| compound | space group | system | method | remark | defect formation enthalpy ΔHf [eV] | lab value |
|---|---|---|---|---|---|---|
| SiGe | C2/c | neutral Ge vacancy, 64-atom cell, Si-rich | r2SCAN meta-GGA | doubtful: it includes the strain energy of another functional's geometry | 3.69 | - |
| gallium nitride GaN | - | neutral Ga-on-N antisite, under +0.75% of biaxial strain in the (0001) plane, 36-atom cell, N-rich | PET-OMat-S (machine-learned potential) | - | 7.42 | - |
| intermetallic RuGa₃ | P4₂/mnm | neutral Ru vacancy defect, 32-atom cell, Ru-rich | AM05 | doubtful: it includes the strain energy of another functional's geometry | 2.83 | - |
| SnGe2Si5 | R3m | neutral Sn-on-Si antisite (site 1 of 5), 32-atom cell, from the pure elements | MACE-MPA-0 (machine-learned potential) | - | 0.33 | - |
| orthorhombic CuLa₂O₄ | - | neutral La vacancy defect, 28-atom cell, from the pure elements | DFT (PBE) | - | 8.46 | - |
| scandium aluminum nitride Sc₃Al₂N₅ | R3̄m | neutral Sc vacancy defect (site 2 of 2), 40-atom cell, from the pure elements | RPBE | doubtful: it includes the strain energy of another functional's geometry | 8.48 | - |
| scandium cadmium indium oxide ScCdInO₄ | R3m | neutral Cd vacancy defect, 49-atom cell, from the pure elements | DFT (PBE) | doubtful: it includes the strain energy of another functional's geometry | 5.40 | - |
| SnGe₂Si₇ | Cm | neutral Ge vacancy defect (next to 4 Si), 30-atom cell, from the pure elements | DFT (PBEsol) | doubtful: it includes the strain energy of another functional's geometry | 3.22 | - |
| B2 RuTi | Pm3̄m | neutral Ru vacancy defect, 32-atom cell, Ti-rich | DFT (PBE) | - | 1.23 | - |
| Rh | - | neutral vacancy, 27-atom cell, from the pure elements | r2SCAN meta-GGA | - | 2.16 | Rh (Fm-3m): vacancy formation energy 1.71 eV |
| ZnCdSeTe | Cm | neutral Se vacancy defect (next to 3 Cd and 1 Zn), 24-atom cell, from the pure elements | SevenNet-0 (machine-learned potential) | - | 2.39 | - |
| Pt3S2Se4 | P3m1 | neutral Pt vacancy (site 2 of 3), 36-atom cell, from the pure elements | DFT-LDA | doubtful: it includes the strain energy of another functional's geometry | 2.88 | - |
| GeBi3SbTe7 | P3m1 | neutral Te vacancy (site 3 of 7), 36-atom cell, from the pure elements | DFT-LDA | doubtful | 1.71 | - |
| intermetallic Pt₂CuAl₆ | P3̄m1 | neutral Cu vacancy defect, 36-atom cell, from the pure elements | DFT (PBEsol) | - | 1.57 | - |
| Al₃GaAsSb₃ | R3m | neutral As vacancy defect, 32-atom cell, from the pure elements | r2SCAN meta-GGA | - | 3.94 | - |
| rhombohedral Sb₂Se₃ | R3̄m | neutral Sb vacancy defect, 35-atom cell, Se-rich | PBE+D3 | doubtful: it includes the strain energy of another functional's geometry | 1.10 | - |
| tetragonal FeZr₂ | - | neutral Fe self-interstitial, 24-atom cell, Fe-rich | PET-OMat-S (machine-learned potential) | - | 0.86 | - |
| ZnSiO3 | Cm | neutral Zn vacancy (4-fold site), 40-atom cell, from the pure elements | DFT (PBE) | doubtful: the cells may differ in a second way, such as a distortion that only some of them made, so their differences needn't come from the stated change | 2.60 | - |
| silver indium gallium sulfide Ag₂InGaS₄ | I4̄ | neutral In vacancy defect, 32-atom cell, from the pure elements | DFT (PBE) | - | 4.00 | - |
| TiWSiGe | Pmm2 | neutral Ge vacancy defect (next to 2 Ge, 4 Si, 4 Ti and 2 W), 32-atom cell, from the pure elements | r2SCAN meta-GGA | - | 1.96 | - |
| niobium tungsten telluride NbWTe₄ | P6̄m2 | neutral Nb self-interstitial, 24-atom cell, from the pure elements | DFT-LDA | doubtful: it includes the strain energy of another functional's geometry | 0.69 | - |
| HfWC | P3m1 | neutral O interstitial, 27-atom cell, from the pure elements | DFT (PBEsol) | - | -2.76 | - |
| Ge₂SSe | Pmn2₁ | neutral S-on-Se antisite, under +2.4% of biaxial strain in the (010) plane (on the ordered crystal's own axes), 32-atom cell, from the pure elements | r2SCAN meta-GGA | doubtful: it includes the strain energy of another functional's geometry | -0.10 | - |
| GaInPSb | Pmm2 | neutral Li interstitial, 32-atom cell, from the pure elements | r2SCAN meta-GGA | - | -0.21 | - |
| indium gallium aluminum oxide InGaAl₂O₆ | R3 | neutral Ga-on-Al antisite (site 2 of 2), 40-atom cell, from the pure elements | DFT (PBE) | doubtful: it includes the strain energy of another functional's geometry | 2.94 | - |
| Zr₄CN₃ | C2/m | neutral Zr vacancy defect (next to 2 C and 4 N), 32-atom cell, from the pure elements | PET-OMat-S (machine-learned potential) | - | 5.87 | - |
| tetragonal Pt₂Si | - | neutral H interstitial, 24-atom cell, Pt-rich | PET-MAD-S 1.6 (machine-learned potential) | doubtful | 1.61 | - |
| NbTaP₂O₁₀ | P4mm | neutral O vacancy defect (site 3 of 4), 28-atom cell, from the pure elements | DFT (PBE) | - | 6.66 | - |
| AlGa₂P₂Sb | P3m1 | neutral Sb self-interstitial, 24-atom cell, from the pure elements | DFT (PBEsol) | doubtful | 3.36 | - |
| W₂S₂SeTe | P3m1 | neutral S self-interstitial, 24-atom cell, from the pure elements | DFT-LDA | doubtful: it includes the strain energy of another functional's geometry | 0.28 | - |
| Suzuki-type MnNa₆Cl₈ | - | neutral Na vacancy defect, 30-atom cell, from the pure elements | DFT (PBE) | doubtful: it includes the strain energy of another functional's geometry | 3.53 | - |
| GeSi₃ | P2/m | neutral Si vacancy defect (next to 4 Si), 32-atom cell, Si-rich | PET-OMat-S (machine-learned potential) | - | 2.89 | - |